First-principles data

formula, space group, theory, result
C12H36Br8N6O2Pd3, "P-1, #2", hybrid DFT (HSE06), computed Eg (direct) 3.04 eV; computed band-gap energy (incl. SOC) 2.97 eV
Br1 Cd2 F1 O1, "C2/m, #12", DFT (r2SCAN), E_above_hull 66 meV/atom; cohesion energy 2.95 eV atom⁻¹; theoretical density 6.13 g/cm^3
Ba2Ta2S7, C2/m, hybrid DFT (HSE06), computed band gap 2.76 eV
AgBSe2, C2/m, r²SCAN+rVV10, mh* (∥ b) 0.44 m_0; mh* (14° from c*) 0.62 m_0; hole effective mass at 14 degrees from the crystallographic a direction 2.0 m_0